crystal & system & method & remark & initial-state contribution to the Ga 1s binding energy shift from the average over Ga atoms in the defect-free film [eV] & change in the atom's initial-state Ga 1s binding energy on introducing the defect [eV] \\
\hline
Ga-Zn-O in the amorphous phase (Ga:Zn at. ratio 1:1) & Ga atom (bonded to 4 O; 3.65 Å from the defect) at an O vacancy (charge +2; the missing O was bonded to 2 Ga and 1 Zn; nearest metals Ga at 1.9 Å, Zn at 2.0 Å, Ga at 2.7 Å, Ga at 3.3 Å and Zn at 3.4 Å) & r²SCAN & not checked against measurements; a learned potential made the glass; without the cell's charged background, about 0.2 eV higher per unit of positive charge; with the core hole its sign may differ & 0.26 & 0.06 \\
amorphous InGaZnO4 of low density (5.53 g/cm³) & Ga atom (bonded to 4 O; to 5 O without the defect; 2.46 Å from the defect) at an O vacancy with one H 4.3 Å away (charge +1; as H on metal; the missing O was bonded to 3 Ga and 1 Zn; the metals nearest to the vacant site are Ga at 2.1 Å, Zn at 2.2 Å, Ga at 2.4 Å, Ga at 2.5 Å and Ga at 3.1 Å) & r²SCAN & not checked against measurements; a learned potential made the glass; the structure isn't a minimum in HSE06; without the cell's charged background, about 0.2 eV higher per unit of positive charge; with the core hole its sign may differ & 0.05 & -0.04 \\
Ga-Zn-O in the amorphous phase (Ga:Zn at. ratio 5:1) & Ga atom (bonded to 6 O; 3.50 Å from the defect) at an O vacancy holding one H (charge +1; as H on metal; the missing O was bonded to 3 Ga; nearest metals Ga at 1.7 Å, Ga at 2.3 Å, Ga at 2.5 Å, Ga at 2.9 Å and Ga at 3.3 Å) & r²SCAN & not checked against measurements; a learned potential made the glass; without the cell's charged background, about 0.2 eV higher per unit of positive charge; with the core hole its sign may differ & -0.54 & 0.06 \\
In-Ga-O in the amorphous phase (In:Ga at. ratio 1:2) & Ga atom (bonded to 5 O; 3.10 Å from the defect) at interstitial H (charge -1; as a hydroxyl; nearest metals Ga at 2.4 Å, In at 2.8 Å, Ga at 2.9 Å, Ga at 3.1 Å and Ga at 3.4 Å) & r²SCAN & not checked against measurements; a learned potential made the glass; metals trap two of the electrons, and in HSE06 such forms are almost never as stable as charge +1; without the cell's charged background, about 0.2 eV higher per unit of positive charge; with the core hole its sign may differ & 0.15 & 0.04 \\
Ga-Zn-O in the amorphous phase (Ga:Zn at. ratio 1:2) & Ga atom (with a share of the trapped electrons; neighbours O at 1.83, 1.90 and 1.91 Å; nearest metal Ga at 2.48 Å; 1.43 Å from the defect) at an O vacancy (charge 0; the missing O was bonded to 3 Ga; nearest metals Ga at 1.4 Å, Ga at 1.7 Å, Ga at 2.4 Å, Zn at 3.4 Å and Zn at 3.7 Å) & r²SCAN & not checked against measurements; a learned potential made the glass; includes a lasting rearrangement of the glass; with the core hole its sign may differ & 0.14 & -0.17 \\
In-Ga-O in the amorphous phase (In:Ga at. ratio 1:5) & Ga atom (bonded to 4 O; 3.81 Å from the defect) at interstitial H (charge -1; as a hydroxyl; nearest metals Ga at 2.2 Å, Ga at 2.3 Å, Ga at 2.3 Å, Ga at 2.6 Å and Ga at 2.7 Å) & r²SCAN & not checked against measurements; a learned potential made the glass; metals trap two of the electrons, and in HSE06 such forms are almost never as stable as charge +1; includes a lasting rearrangement of the glass; without the cell's charged background, about 0.2 eV higher per unit of positive charge; with the core hole its sign may differ & -0.34 & -0.14 \\
Ga$_{2}$O$_{3}$ with an amorphous structure & Ga atom (bonded to 5 O; 3.42 Å from the defect) at interstitial H (charge -1; as H on metal; nearest metals Ga at 1.7 Å, Ga at 1.8 Å, Ga at 2.6 Å, Ga at 2.9 Å and Ga at 3.2 Å) & r²SCAN & not checked against measurements; a learned potential made the glass; usually not the lowest form at this charge; without the cell's charged background, about 0.2 eV higher per unit of positive charge; with the core hole its sign may differ & -0.39 & -0.26 \\
In-Ga-O in the amorphous phase (In:Ga at. ratio 1:1) & Ga atom (bonded to 4 O; to 5 O without the defect; 2.52 Å from the defect) at an O vacancy (charge 0; the missing O was bonded to 1 In and 2 Ga; nearest metals In at 1.5 Å, Ga at 1.8 Å, Ga at 2.5 Å, Ga at 3.0 Å and Ga at 3.6 Å) & r²SCAN & not checked against measurements; a learned potential made the glass; with the core hole its sign may differ & 0.49 & 0.38 \\
amorphous In-Ga-Zn oxide (In:Ga:Zn = 4:1:1) & Ga atom (bonded to 4 O; 3.18 Å from the defect) at interstitial H (charge -1; as a hydroxyl; nearest metals Zn at 2.4 Å, In at 2.7 Å, In at 3.1 Å, Ga at 3.1 Å and Ga at 3.2 Å) & r²SCAN & not checked against measurements; a learned potential made the glass; it may ionize in a larger cell; metals trap two of the electrons, and in HSE06 such forms are almost never as stable as charge +1; includes a lasting rearrangement of the glass; without the cell's charged background, about 0.2 eV higher per unit of positive charge; with the core hole its sign may differ & -0.21 & -0.01 \\
amorphous mixed oxide of indium, gallium and zinc in the atomic proportions 1:3:6 & Ga atom (bonded to 4 O; 2.96 Å from the defect) at an O vacancy (charge +2; the missing O was bonded to 1 Ga and 3 Zn; nearest metals Zn at 2.0 Å, Zn at 2.5 Å, Zn at 2.8 Å, Zn at 2.8 Å and Ga at 3.0 Å) & r²SCAN & not checked against measurements; a learned potential made the glass; includes a lasting rearrangement of the glass; without the cell's charged background, about 0.2 eV higher per unit of positive charge; with the core hole its sign may differ & -0.29 & -0.09 \\
amorphous mixed oxide of indium, gallium and zinc in the atomic proportions 2:1:2 & Ga atom (bonded to 5 O; 2.55 Å from the defect) at interstitial H (charge +1; as a hydroxyl; nearest metals Zn at 2.5 Å, Zn at 2.5 Å, Ga at 2.5 Å, In at 2.7 Å and In at 3.2 Å) & r²SCAN & not checked against measurements; a learned potential made the glass; without the cell's charged background, about 0.2 eV higher per unit of positive charge; with the core hole its sign may differ & 0.50 & 0.09 \\
amorphous Ga-Zn oxide (Ga:Zn = 2:1) & Ga atom (bonded to 4 O; 2.39 Å from the defect) at interstitial H (charge -1; as a hydroxyl; nearest metals Zn at 2.3 Å, Ga at 2.4 Å, Ga at 2.5 Å, Zn at 2.6 Å and Ga at 3.3 Å) & r²SCAN & not checked against measurements; a learned potential made the glass; it may ionize in a larger cell; metals trap two of the electrons; without the cell's charged background, about 0.2 eV higher per unit of positive charge; with the core hole its sign may differ & -0.11 & -0.04 \\
amorphous In-Ga-Zn oxide (In:Ga:Zn = 1:1:2) & Ga atom (bonded to 4 O; 3.00 Å from the defect) at interstitial H (charge +1; as a hydroxyl; nearest metals Zn at 2.4 Å, In at 2.6 Å, In at 2.7 Å, Zn at 2.9 Å and Zn at 3.0 Å) & r²SCAN & not checked against measurements; a learned potential made the glass; without the cell's charged background, about 0.2 eV higher per unit of positive charge; with the core hole its sign may differ & 0.01 & 0.09 \\
amorphous Ga-Zn oxide (Ga:Zn = 1:5) & Ga atom (bonded to 4 O; 3.22 Å from the defect) at an O vacancy with one H 2.4 Å away (charge -1; as H on metal; the missing O was bonded to 4 Zn; the metals nearest to the vacant site are Zn at 1.6 Å, Zn at 1.6 Å, Zn at 1.8 Å, Zn at 2.3 Å and Zn at 3.2 Å) & r²SCAN & not checked against measurements; a learned potential made the glass; the structure isn't a minimum in HSE06; it may ionize in a larger cell; metals trap two of the electrons, and in HSE06 such forms are almost never as stable as charge +1; without the cell's charged background, about 0.2 eV higher per unit of positive charge; with the core hole its sign may differ & -0.33 & 0.01 \\
amorphous In-Ga-Zn oxide (In:Ga:Zn = 1:3:2) & Ga atom (bonded to 5 O; to 4 O without the defect; 3.62 Å from the defect) at interstitial H (charge -1; as H on metal; nearest metals Zn at 1.8 Å, In at 2.0 Å, Zn at 2.0 Å, Ga at 3.1 Å and Zn at 3.6 Å) & r²SCAN & not checked against measurements; a learned potential made the glass; usually not the lowest form at this charge; includes a lasting rearrangement of the glass; without the cell's charged background, about 0.2 eV higher per unit of positive charge; with the core hole its sign may differ & -0.29 & -0.48 \\
amorphous In-Ga-Zn oxide (In:Ga:Zn = 3:1:2) & Ga atom (bonded to 5 O; 3.68 Å from the defect) at an O vacancy (charge +2; the missing O was bonded to 1 In, 2 Ga and 1 Zn; nearest metals Zn at 2.2 Å, Ga at 2.3 Å, Ga at 2.4 Å, In at 2.5 Å and Zn at 3.4 Å) & r²SCAN & not checked against measurements; a learned potential made the glass; without the cell's charged background, about 0.2 eV higher per unit of positive charge; with the core hole its sign may differ & -0.10 & 0.00 \\